Simulation summary

At the DFT-r2SCAN level, the (100) face of Ba3Lu2O6 (I4/mmm) shows a surface formation energy of 0.82 J/m². According to DFT-r2SCAN, the (110) face of Ni20GaSn2B6 (Fm-3m) (nonmagnetic calculation) has a surface formation energy of 2.27 J/m².